{"formula": "InGaZnO4 in the amorphous phase", "case": "Ga atom (neighbours O at 1.79, 1.87 and 1.96 Å; nearest metal Zn at 2.92 Å; 3.05 Å from the defect) with the most spin in its sphere at an O vacancy holding one H (charge 0; as H on metal; the missing O was bonded to 3 In and 1 Zn; nearest metals Zn at 1.8 Å, In at 2.2 Å, In at 2.4 Å, In at 2.6 Å and Zn at 3.0 Å)", "xc": "r2SCAN meta-GGA", "remark": "a learned potential made the glass; it may ionize in a larger cell; this form is never the stable one in HSE06", "N_s↑ − N_s↓ in the atom's PAW sphere [electrons]": 0.130, "p component of the local spin magnetization in the PAW sphere [electrons]": 0.108, "d-orbital spin population in the atom's PAW sphere [electrons]": 0.006}